formula; case; method; remark; Al 2p3/2 core-level shift with respect to the substrate line [eV]; initial-state contribution to the Al 2p3/2 core-level shift relative to the substrate peak [eV]
AlN(0001) with 0.75 F per top-layer Al atom; "surface Al atom (bonded to 3 N, and to Cl of the adsorbate; 1.7 Å below the adsorbate-free surface's top heavy atom; one of 2 alike) beside intact adsorbed AlCl3, surface coverage 1.00 nm⁻²"; r²SCAN ΔSCF on r²SCAN+rVV10 geometries; "its lab check passed, but had no case like this; the slab has an unscreened polarization field; partly dissociated, with a bond stretched by over 18%; the slab's own field lowers the top's lines by roughly 0.55 eV against the substrate's; at best metastable, as a reacted form is lower; a bond of the surface opens"; 0.17; 0.07